Computed values

r2SCAN meta-GGA gives an unsaturated Si bond (backing atoms Ge, Ge, O) in the vicinity of the boundary between HfO2/SiO2 and Si0.75Ge0.25(001) constrained to the Si in-plane lattice parameter (0.4 Å into the Si0.75Ge0.25 from interface 4, the lower (001) face of Si0.75Ge0.25 against SiO2, total charge 0, reaction: Si-H + H2O → Si-OH + H2) (remark: one path at one site in one model; not checked against measurements) an initial-state energy relative to the isolated neutral passivated site and gas-phase H2O of -1.36 eV and a transition-state energy relative to the isolated neutral passivated site and gas-phase H2O of 1.06 eV.